{"compound": "CdI2-type NiTe2", "system": "(10-10) surface, t_film = 13.3 Å", "method": "PBE", "⟨dNN⟩ [Å]": 2.559, "distance between the top and bottom atomic planes of the slab [Å]": 12.10, "minimum nearest-neighbour distance [Å]": 2.540}
{"compound": "SnGe", "space_group": "P2_1/m", "system": "neutral Ge vacancy (V_Ge) (next to 1 Ge and 3 Sn), 24-atom simulation cell", "method": "PBE", "average outward movement of the atoms coordinating the defect site [Å]": -0.366, "largest displacement of a host atom [Å]": 0.431}
{"compound": "Ge3Si5", "space_group": "Cm", "method": "PBE", "cell volume per atom [Å³/atom]": 21.6}
{"compound": "Tl2SnCl6", "space_group": "I4/mmm", "method": "LDA", "remark": "doubtful", "reciprocal of the direction-averaged inverse hole effective mass [mₑ]": 1.564}
{"compound": "PdSi", "space_group": "P213", "system": "(001) surface, 4.8 Å film", "method": "PBEsol", "⟨dNN⟩ [Å]": 2.460, "distance between the top and bottom atomic planes of the slab [Å]": 3.000, "minimum nearest-neighbour distance [Å]": 2.436}
{"compound": "BeZn3S3Se", "space_group": "P3m1", "method": "PBEsol", "a [Å]": 3.739, "length of lattice vector c [Å]": 12.37}
{"compound": "Hf4S7O", "space_group": "P1", "system": "Cl substituting for S (site 2 of 7), 7.14% Cl", "method": "PBEsol", "a [Å]": 5.968, "lattice parameter b [Å]": 6.021, "length of lattice vector c [Å]": 6.333, "average bond length at the dopant site (3 nearest neighbors) [Å]": 2.637, "atomic volume change ΔΩ/Ω0 [%]": -0.064}
{"compound": "YScTaNbO8", "space_group": "P2", "method": "PBEsol", "reciprocal of the direction-averaged inverse hole effective mass [mₑ]": 1.840, "mixing enthalpy with respect to P2 YScTa2O8 and P2 YScNb2O8 [meV/atom]": -0.143}